Simulation summary

Q: What does optB88-vdW//rev-vdW-DF2 give for the reaction SiH2Cl* → SiHCl* + H* on Ni/Si-terminated NiSi(010) (axes b < a < c) (remark: not checked against measurements)?
A: The reaction energy (each species adsorbed separately) is -0.63 eV.

Task: estimate the transition-state theory on r2SCAN+rVV10 result for the reaction Ru(EtCp)2 → C14H17Ru* + H* (by C-H scission; Ru(EtCp)2 = bis(ethylcyclopentadienyl)ruthenium) at a full inhibitor layer of butylphosphonic acid (bound by BuPO3H2 → PC4H10O3* + ½ H2; 5.7 per nm²), less one molecule per cell, on bare ruthenium(0001) (1.57 nm² supercell, gas pressure 10 Pa) (remark: not checked against measurements; assumes that the H is carried off; the reference layer relaxed to a lower form; with estimated vibrations).
Answer: log10 of the net rate per site in s⁻¹, ignoring competing reactions (150 °C) -15.5, log10 of the net rate per site in s⁻¹, ignoring competing reactions (250 °C) -12.9 and log10 of the net rate per site in s⁻¹, ignoring competing reactions (350 °C) -11.0

Task: estimate the LC-ωPBE-D3(BJ)/SMD//B3LYP-D4 result for the Si–Si oxidation reaction between the HO2⁻ anion and the Si(SiH3)2F–SiH3 molecular cluster model of silicon in water (3 extra explicit H2O, [etchant] = 1 M, multistep oxidation pathway) (remark: this method missed its lab check; the change with temperature is unreliable; rough, as its top isn't a saddle).
Answer: log10 of the Eyring rate per bond in s⁻¹ (80 °C, 1 mol/L of etchant) 6.4

Q: What does B3LYP-D4/C-PCM with no outer waters give for [ZrF3(H2O)5]+ in water (distorted square antiprismatic, singlet)?
A: The O-H bond length of the most positive H is 0.972 Å, the zero-point energy is 341.3 kJ/mol and the coordination number of Zr is 8.

Q: What does transition-state theory on rev-vdW-DF2//r2SCAN+rVV10 give for the reaction Al (adatom) + As (top layer) → Al (top layer) + As (adatom) (an adatom's exchange into the top layer) on clean Si(001)-2×1, with its top layer of As (2.36 nm² cell) (remark: not checked against measurements; a lower path may exist)?
A: The log10 of the rate constant of crossing the barrier in s⁻¹ (400 °C) is 2.4, the log10 of the rate constant of crossing the barrier in s⁻¹ (600 °C) is 4.7, the log10 of the rate constant of crossing the barrier in s⁻¹ (800 °C) is 6.1 and the log10 of the rate constant of crossing the barrier in s⁻¹ (1000 °C) is 7.1.

Task: estimate the HSE06 on r2SCAN+rVV10 geometries result for orthorhombic Pca2₁ HfO2 (epitaxially strained to the (001) plane of the polar phase at +1% biaxial strain, in its own lowest-energy orientation) (remark: not checked against measurements).
Answer: computed band gap 6.13 eV

Task: estimate the r2SCAN ΔSCF on r2SCAN+rVV10 geometries result for a surface Al atom (bonded to 3 N and F; 1.8 Å below the adsorbate-free surface's top heavy atom; Al-N 1.86 to 1.92 Å, Al-F 1.92 Å; one of 2 alike) beside reacted HCl (split into Cl (on Al) and H (on F)) on AlN(0001) with 3/4 ML of F (1 ML = one per top-layer Al atom) (areal coverage of 1.00 per square nanometer) (remark: its lab check passed, but had no case like this; the slab has an unscreened polarization field; the slab's own field lowers the top's lines by roughly 0.55 eV against the substrate's; other products may be lower).
Answer: core-level Al 2p3/2 binding-energy shift (relative to the substrate's own line) 0.91 eV and initial-state part of the Al 2p3/2 shift (relative to the substrate's own line) 0.62 eV

Task: estimate the PBEsol + harmonic transition-state theory on rescaled r2SCAN geometries and vibrations result for S_{i} diffusion in Pd (palladium) (No. 225) (exposed to S2 at 1 bar, extrapolated from infinite dilution, ignoring compound formation) (remark: not checked against measurements; run without spin, though r2SCAN would give the crystal moments; beyond the dilute limit, so only a formal value).
Answer: log10 of the permeability in atoms/(m s) (100 °C) 7.4 and log10 of the permeability in atoms/(m s) (400 °C) 11.9